{"formula": "P2O2Se", "sg": "I4/mmm, no. 139", "xc": "MACE-MPA-0 (machine-learned potential)", "remark": "without LO-TO splitting", "highest Γ-point phonon frequency [cm⁻¹]": 400}
{"formula": "Hf3PdO", "sg": "Cmcm", "xc": "GAM", "remark": "doubtful: it includes the strain energy of another functional's geometry", "formation enthalpy [eV atom⁻¹]": -1.02}
{"formula": "Ta3NbO5", "sg": "Cm, no. 8", "case": "keeping the Ta3NbN5 lattice", "xc": "OFR2", "DOS near E_F (about ±0.2 eV) [states/eV per atom]": 0.333}
{"formula": "Bi4Te4SeS", "sg": "P2/m", "case": "-0.75% uniaxial strain along [010]", "xc": "optB88-vdW", "calculated minimum direct energy gap [eV]": 0.390}